| Compound | Symmetry | Theory | Remark | dω_max/dP [cm-1/GPa] | Mode Grüneisen parameter γ(ω_max) | Minimum mode Grüneisen parameter for frequencies at or above 50 cm-1 | B [GPa] |
|---|---|---|---|---|---|---|---|
| trirutile iron tellurate | - | r2SCAN+U | - | 5.5 | 1.44 | -5.1 | 201 |
| nevskite (bismuth monoselenide) | P-3m1 | r2SCAN+rVV10 | - | 2.2 | 0.41 | 0.1 | 32 |
| mitrofanovite Pt3Te4 | R-3m | r2SCAN+rVV10 | - | 2.9 | 0.89 | 0.15 | 54 |
| LaV(PO4)2 | C2 | r2SCAN+U | - | 3.3 | 0.24 | 0.12 | 86 |
| Na2Zn(OH)4 | P21/c | r²SCAN | - | -4.0 | -0.04 | -0.31 | 35 |
| Cu2HgSnSe2S2 | Fmm2 | r²SCAN | - | 7.0 | 1.47 | -0.5 | 65 |
| Ba4ZrTi3O12 | R-3m | r²SCAN | - | 8.5 | 1.40 | -2.7 | 137 |
| lutetium nitride (LuN) | Fm-3m | r²SCAN | In frozen waves, with the same functional and other k-points, the mode nearest to the one at 214 cm⁻¹ lies at 226, so that frequency is doubtful | 3.3 | 2.86 | 2.86 | 186 |
| CuFe2Rh3S8 | R3m | r²SCAN | - | 6.0 | 1.54 | -0.1 | 105 |
| Rh2MnSb | I4/mmm | r²SCAN | - | 2.4 | 2.04 | 2.04 | 183 |
| pyrochlore gadolinium ruthenate | - | r²SCAN | - | 5.2 | 1.57 | 0.39 | 206 |
| Zr4Zn2O | C2/m | r²SCAN | - | 6.4 | 1.89 | 1.0 | 131 |